unsupported (010) nanosheet of 7 cation layers taken from the θ polymorph of Al2O3 (C2/m), indices based on a 11.8 × 2.9 × 5.6 Å unit cell, bare surfaces / one-shot HSE06 on r²SCAN+rVV10 orbitals and geometries (remark: not checked against measurements) / energy of the crystal that it was cut from relative to the bulk α (corundum, R-3c) phase: 45.1 meV per cation
barium titanium oxide (BaTiO3) (P4mm), tetragonal perovskite structure, in shear on (010) along [100], other stresses relaxed / RPBE (remark: in r2SCAN the structure is unstable, or nearly so, even before it's strained) / true shear stress at a shear strain of 15.8%: 13.6 GPa / true shear stress at a shear strain of 17.5%: 14.6 GPa / true shear stress at a shear strain of 21%: 15.9 GPa / true shear stress at a shear strain of 24.5%: 16.4 GPa / true shear stress at a shear strain of 28%: 16.2 GPa / true shear stress at a shear strain of 31.5%: 15.8 GPa
a-InGaZnO4 at a low density of 4.75 g/cm³, O atom (bonded to 2 In and 1 Ga at 1.83 to 2.13 Å), no defects, quench #1 / HSE06 on r²SCAN geometries (remark: such values missed their lab check; a learned potential made the glass) / ¹⁷O QCC (C_Q): 6.17 MHz
amorphous indium gallium oxide with an atomic In:Ga ratio of 1:1, O atom (neighbours Ga at 1.86 Å (which has 4 O), Ga at 1.93 Å (4 O), In at 2.15 Å (5 O); 2.95 Å from the defect) at an O vacancy holding one H (charge 0; as H on metal; the missing O was bonded to 1 In and 2 Ga; nearest metals In at 1.6 Å, Ga at 2.0 Å, Ga at 2.7 Å, Ga at 3.5 Å and In at 3.7 Å) / LAK on r²SCAN geometries (remark: a learned potential made the glass; this form is never the stable one in HSE06) / l = 0 component of the spin population in the atom's PAW augmentation sphere: 0.005 electrons / np↑ − np↓ within the atomic PAW sphere: 0.059 electrons
hydroxylated monoclinic ZrO2(-111), with 4.5 bridging OH per nm², reaction [C2H5O]* + Hf(NMe2)4 → NMe2* + [C2H5O]Hf(NMe2)3 (Hf(NMe2)4 = tetrakis(dimethylamido)hafnium) at a full inhibitor layer of ethanol (bound by EtOH + OH* → C2H5O* + H2O; 4.5 per nm²), 1.33 nm² cell, gas at 10 Pa / transition-state theory on rev-vdW-DF2//r²SCAN+rVV10 (remark: not checked against measurements; from a constrained structure, not a true saddle; other bonds change too; with estimated vibrations) / log10 of the net rate per site in s⁻¹ at 150 °C, for this reaction in the absence of competing ones: -22.9 / log10 of the net rate per site in s⁻¹ at 250 °C, for this reaction in the absence of competing ones: -20.1 / log10 of the net rate per site in s⁻¹ at 350 °C, for this reaction in the absence of competing ones: -18.2
the gas-phase reaction Hf(NMe2)3(NEtMe) → Hf(NMe2)2(NEtMe) + NMe2 / ωB97M(2)//PBE0-D3(BJ) (remark: not checked against measurements) / bond dissociation enthalpy at 298 K: 402.7 kJ mol⁻¹
amorphous AlN, one He atom, at one cell's bottleneck, in a ring of 4 Al and 4 N atoms, centred 1.69 Å from the nearest atom of the undisturbed glass, closest contact He to Al 1.80 Å / PBE0-D3(BJ) on r²SCAN+rVV10 geometries (remark: not checked against measurements; a learned potential made the glass; bonds of the glass change; counted from a lower form of the glass) / permeation barrier (highest point on the lowest-barrier path through the glass, relative to the free gas): 2.32 eV / energy barrier for diffusion along the easiest path through the glass (highest point minus lowest-energy site): 1.82 eV
F-Si(100) surface (2×1, 1 F on each dimer atom), etch step F2(g) → F (on a further Si and a further Si) + F (on a further Si), with the surface's Si-Si parted (the first reaction of F2 near the Si-O back bond of (*O)2(*SiF)SiF; O inserted in two of its back bonds), 1.18 nm² supercell / r²SCAN+rVV10 (remark: this method missed its lab check on barriers; another bond may react more easily; the saddle may be that of another motion) / ΔE‡ relative to the adsorbed reactants: 0.03 eV / ETS (relative to separated reactants): -0.15 eV / Ea,rev: 5.87 eV / Ea,overall (largest value of later-state energy minus earlier-state energy): 0.03 eV